Computed values

NaI (110)/GaP (110) interface by r2SCAN+rVV10 with HSE06 band edges -> VBM of the film relative to the substrate -0.83 eV, CBM of the film relative to the substrate 1.43 eV
R-3m NaHoS2(0001) on Pmn21 Cu2CdSiSe4(010) by r2SCAN+rVV10 with HSE06 band edges (remark: 4f levels left out) -> VBM of the film relative to the substrate 1.15 eV, CBM of the film relative to the substrate 2.69 eV